DFT results

## B4SbAs3 (P-43m)
PBEsol results
density: 5.514 g/cm³
mean distance to the nearest neighbour: 2.107 Å
lattice constant a: 4.896 Å
mean distance from the B site to its 4 nearest neighbours: 2.121 Å

## Hg3SSe2 (P-3m1)
r2SCAN results
density: 9.572 g/cm³
mean distance to the nearest neighbour: 2.827 Å
lattice constant a: 4.011 Å
lattice constant c: 9.860 Å
mean distance from the Hg site to its 6 nearest neighbours: 2.840 Å

## SiC (I212121)
r2SCAN results
density: 3.031 g/cm³
mean distance to the nearest neighbour: 1.802 Å
lattice constant a: 4.378 Å
lattice constant b: 4.476 Å
lattice constant c: 8.967 Å
mean distance from the C site to its 4 nearest neighbours: 1.802 Å
experiment: SiC (6H, P63mc): density = 3.21 g/cm³ (calculated from cell, X-ray)

## wurtzite ZnS
PBE results
density: 3.999 g/cm³
mean distance to the nearest neighbour: 2.359 Å
lattice constant a: 3.848 Å
lattice constant c: 6.311 Å
mean distance from the S site to its 4 nearest neighbours: 2.360 Å
experiment: density = 4.09 g/cm³ (wurtzite 2H, X-ray density), a = 3.82, c = 6.26 Å (hexagonal)

## NaCl-type SnSe, (110) in-plane biaxial strain of -1.2%
PBE results
density: 6.000 g/cm³
mean distance to the nearest neighbour: 2.992 Å
shortest distance from Sn to its first shell of neighbours: 2.992 Å
longest distance from Sn to its first shell of neighbours: 3.024 Å
strain normal to the (110) plane: 0.871 %
experiment: unstrained SnSe (orthorhombic, Pnma): density = 6.18 g/cm³

## B1 ScS
PBE results
density: 3.595 g/cm³
mean distance to the nearest neighbour: 2.610 Å
lattice constant a: 5.221 Å
mean distance from the Sc site to its 6 nearest neighbours: 2.610 Å
experiment: density = 3.59 g/cm³ (pycnometry), a = 5.165 Å (NaCl type)

## Zr2STe3 (P-3m1)
rev-vdW-DF2 results
density: 5.885 g/cm³
mean distance to the nearest neighbour: 2.805 Å
lattice constant a: 3.821 Å
lattice constant c: 26.65 Å
mean distance from the Zr site to its 6 nearest neighbours: 2.838 Å

## PdAg4Cd2In (R-3m)
PBE results
density: 9.637 g/cm³
mean distance to the nearest neighbour: 2.851 Å
lattice constant a: 4.724 Å
lattice constant c: 23.47 Å
mean distance from the In site to its 8 nearest neighbours: 2.920 Å

## BVCSn (R3m)
PBE+D3(BJ) results
density: 6.468 g/cm³
mean distance to the nearest neighbour: 1.982 Å
lattice constant a: 2.846 Å
lattice constant c: 21.12 Å
mean distance from the Sn site to its 13 nearest neighbours: 2.934 Å

## ZrSiSe (P4/nmm)
PBE results
density: 5.827 g/cm³
mean distance to the nearest neighbour: 2.694 Å
lattice constant a: 3.611 Å
lattice constant c: 8.667 Å
mean distance from the Se site to its 5 nearest neighbours: 2.869 Å
experiment: density = 5.98 g/cm³ (tetragonal, X-ray density), a = 3.63, c = 8.36 Å (PbFCl type, X-ray diffraction)

## Li2SbNbS6 (R-3)
PBEsol results
density: 3.619 g/cm³
mean distance to the nearest neighbour: 2.436 Å
lattice constant a: 6.275 Å
lattice constant c: 16.99 Å
mean distance from the Sb site to its 6 nearest neighbours: 2.535 Å

## PbAl2HfO6 (R32)
r2SCAN results
density: 8.527 g/cm³
mean distance to the nearest neighbour: 1.970 Å
lattice constant a: 5.290 Å
lattice constant c: 12.91 Å
mean distance from the Pb site to its 12 nearest neighbours: 2.675 Å

## HP-clinoenstatite MgSiO3
PBEsol results
density: 3.293 g/cm³
mean distance to the nearest neighbour: 1.707 Å
lattice constant a: 9.389 Å
lattice constant b: 8.824 Å
lattice constant c: 5.000 Å
β of the conventional cell: 102.1 °
experiment: MgSiO3 (enstatite, Pbca): density = 3.194 g/cm³ (298 K, X-ray diffraction)

## SrSiP (R3)
PBEsol results
density: 3.564 g/cm³
mean distance to the nearest neighbour: 2.610 Å
lattice constant a: 9.362 Å
lattice constant c: 10.80 Å
mean distance from the P site to its 3 nearest neighbours: 2.398 Å

## cubic PbHfO3
r2SCAN results
density: 10.21 g/cm³
mean distance to the nearest neighbour: 2.237 Å
lattice constant a: 4.132 Å
mean distance from the Hf site to its 6 nearest neighbours: 2.066 Å

## SnSi2 (Fm-3m), under an applied pressure of 3 GPa
PBEsol results
density: 4.483 g/cm³
mean distance to the nearest neighbour: 2.761 Å
shortest distance from Sn to another atom: 2.761 Å

## perovskite KNiF3, [110] axis strained uniaxially by +2.4%
PBE results
density: 3.819 g/cm³
mean distance to the nearest neighbour: 2.192 Å
shortest distance from K to its first shell of neighbours: 2.840 Å
longest distance from K to its first shell of neighbours: 2.936 Å
mean transverse strain: -0.699 %
experiment: unstrained KNiF3 (cubic perovskite, Pm-3m): density = 3.986 g/cm³ (298 K, X-ray density)

## zinc-blende MgO
PBEsol results
density: 2.802 g/cm³
mean distance to the nearest neighbour: 1.980 Å
lattice constant a: 4.572 Å
mean distance from the Mg site to its 4 nearest neighbours: 1.980 Å
experiment: MgO (magnesia, Fm-3m): density = 3.58 g/cm³

## FeGa4 (Im-3m)
PBEsol results
remark: doubtful
density: 6.697 g/cm³
mean distance to the nearest neighbour: 2.380 Å
lattice constant a: 5.496 Å
mean distance from the Fe site to its 8 nearest neighbours: 2.380 Å

## ordered WSe0.5Te1.5 (P3m1)
rVV10 results
density: 9.104 g/cm³
mean distance to the nearest neighbour: 2.708 Å
lattice constant a: 3.533 Å
lattice constant c: 27.99 Å
mean distance from the W site to its 6 nearest neighbours: 2.721 Å

## ordered Mg0.6Zn0.4Se (I4/mmm)
PBEsol results
density: 5.097 g/cm³
mean distance to the nearest neighbour: 2.674 Å
lattice constant a: 3.806 Å
lattice constant c: 26.92 Å
mean distance from the Se site to its 6 nearest neighbours: 2.692 Å

## SiPb (P63mc)
PBE results
density: 6.311 g/cm³
mean distance to the nearest neighbour: 2.715 Å
lattice constant a: 4.433 Å
lattice constant c: 7.274 Å
shortest distance from Pb to another atom: 2.715 Å

## MoTi (Pm-3m)
PBEsol results
density: 7.813 g/cm³
mean distance to the nearest neighbour: 2.708 Å
lattice constant a: 3.127 Å
mean distance from the Mo site to its 8 nearest neighbours: 2.708 Å

## Sc3GaAl4O12 (R3)
PBEsol results
density: 4.354 g/cm³
mean distance to the nearest neighbour: 1.907 Å
lattice constant a: 5.025 Å
lattice constant c: 26.40 Å
mean distance from the Sc site to its 6 nearest neighbours: 2.117 Å

## ordered Mg0.5Zn0.5Se (R3m)
PBE results
density: 4.069 g/cm³
mean distance to the nearest neighbour: 2.512 Å
lattice constant a: 4.146 Å
lattice constant c: 20.37 Å
mean distance from the Se site to its 4 nearest neighbours: 2.542 Å

## ScAlN2 (C2/m)
PBE results
density: 3.532 g/cm³
mean distance to the nearest neighbour: 1.980 Å
lattice constant a: 10.61 Å
lattice constant b: 3.487 Å
lattice constant c: 6.207 Å
β of the conventional cell: 125.1 °

## Au (Fm-3m)
PBEsol results
density: 18.95 g/cm³
mean distance to the nearest neighbour: 2.901 Å
lattice constant a: 4.103 Å
mean distance from the Au site to its 12 nearest neighbours: 2.901 Å
experiment: density = 19.3 g/cm³ (native gold), a = 4.07 Å (face-centered cubic, 293 K, printed as angstrom, possibly old kX scale)

## NbRe3 (P2/m)
PBEsol results
density: 17.78 g/cm³
mean distance to the nearest neighbour: 2.659 Å
lattice constant a: 2.720 Å
lattice constant b: 4.393 Å
lattice constant c: 5.183 Å
β of the conventional cell: 100.7 °

## TaO2F (P4/mmm)
r2SCAN results
density: 6.346 g/cm³
mean distance to the nearest neighbour: 1.957 Å
lattice constant a: 3.861 Å
lattice constant c: 4.071 Å
mean distance from the Ta site to its 6 nearest neighbours: 1.966 Å

## Li2PbSb2O7 (I4/mmm)
PBEsol results
density: 6.668 g/cm³
mean distance to the nearest neighbour: 2.045 Å
lattice constant a: 3.969 Å
lattice constant c: 18.23 Å
mean distance from the Sb site to its 6 nearest neighbours: 1.991 Å

## LuScO3 (P3m1)
PBEsol results
density: 7.707 g/cm³
mean distance to the nearest neighbour: 2.137 Å
lattice constant a: 3.453 Å
lattice constant c: 5.592 Å
mean distance from the Lu site to its 6 nearest neighbours: 2.245 Å

## B2 MgSc (Pm-3m), -0.8% uniaxial strain along [110]
r2SCAN results
density: 2.480 g/cm³
mean distance to the nearest neighbour: 3.106 Å
shortest distance from Sc to its first shell of neighbours: 3.106 Å
longest distance from Sc to its first shell of neighbours: 3.117 Å
mean transverse strain: 0.217 %